Simulation summary

r2SCAN+rVV10 gives VZn2Ga (#123) (nonmagnetic calculation) a mass density of 7.71 g/cc, a crystal binding energy relative to isolated atoms of 3.02 eV/atom and an electronic DOS g(EF) of 0.287 per eV per atom.